[r2SCAN] Cu3Ir5Sc8Ba2 (space group No. 139), (001) surface: γ_surf = 0.2 J m⁻²
[r2SCAN+rVV10] Sc6S7 (space group R-3): bulk modulus = 74 GPa